Task: estimate the DFT-PBE result for CInZr2 MAX phase in P63/mmc, hexagonal.
Answer: magnetic moment 0.0 μB/atom

Task: estimate the DFT-r2SCAN result for HgNa4SbTl in R3m, rhombohedral.
Answer: magnetic moment 0.0 μB/atom